Calculated properties

According to PBE, rhombohedral LiBiF6 (space group R-3) has an enthalpy of formation of -2.2 eV per atom.

At the r2SCAN+U level, scheelite-type UGeO4 shows an enthalpy of formation of -2.8 eV per atom.

According to r2SCAN, CsNa3Th2F12 (space group P-1) has an enthalpy of formation of -3.8 eV per atom.

At the r2SCAN level, trigonal Zr2OsCu2Al (space group P-3m1) shows an enthalpy of formation of -0.4 eV per atom.

According to r2SCAN, monoclinic KTcO(PO4) (space group C2/m) (treated as non-magnetic) has an enthalpy of formation of -2.1 eV per atom.

According to r2SCAN, NaCu2InI6 (space group Cm) has an enthalpy of formation of -0.6 eV per atom.

At the HSE06 level, orthorhombic LiGaSi2N4 (space group Pmn21) shows an enthalpy of formation of -1.0 eV per atom.

According to r2SCAN+rVV10, orthorhombic Rb2AgVS4 (space group Fddd) has an enthalpy of formation of -1.1 eV per atom.

According to r2SCAN, tetragonal Hf3Ir2Pt7 (space group P4/mmm) has an enthalpy of formation of -1.1 eV per atom.

According to r2SCAN, orthorhombic La3NbO7 (space group Cmcm) has an enthalpy of formation of -3.6 eV per atom.

At the r2SCAN level, Ca8H (space group Fm-3m) shows an enthalpy of formation of -0.1 eV per atom.

At the PBE0 level, RbAlSiO4 (space group Pna21) shows an enthalpy of formation of -2.9 eV per atom.

At the r2SCAN+U level, K4Ti2Ta2O11 (space group Cm) shows an enthalpy of formation of -2.9 eV per atom.

At the r2SCAN level, monoclinic NaF3 (space group C2/m) shows an enthalpy of formation of -1.5 eV per atom.

According to PBE, half-Heusler HfPtSn has an enthalpy of formation of -1.0 eV per atom.

According to r2SCAN, cubic CaSm3N (space group Pm-3m) has an enthalpy of formation of -0.5 eV per atom.

According to r2SCAN, Hf4B2O (space group R-3m) has an enthalpy of formation of -1.2 eV per atom.

According to r2SCANh, rhombohedral NaMg4N3 (space group R-3m) has an enthalpy of formation of -0.6 eV per atom.

According to r2SCAN+rVV10, monoclinic CsMnFeSe3 (space group C2/m) has an enthalpy of formation of -0.9 eV per atom.

At the r2SCAN level, monoclinic NbMn2H7 (space group Cc) shows an enthalpy of formation of 0.0 eV per atom.

According to r2SCAN+rVV10, tetragonal CoMn3Se4 (space group I-42m) has an enthalpy of formation of -0.7 eV per atom.

According to r2SCAN, ReF4 (space group I4/m) has an enthalpy of formation of -2.2 eV per atom.

According to r2SCAN, orthorhombic Y3Pt4Ge4 (space group Immm) has an enthalpy of formation of -1.1 eV per atom.

At the HSE06 level, SrGeF6 (space group R-3m) shows an enthalpy of formation of -3.2 eV per atom.